Formula, Case, Method, Remark, Core-level Co 2p3/2 binding-energy shift (relative to the substrate's own line) [eV]
bare Co(0001), surface Co atom (bonded to 9 Co; level with the surface's top heavy atom; one of 16 alike), RPBE ΔSCF on r2SCAN+rVV10 geometries, about the mean of a spin-split line, -0.15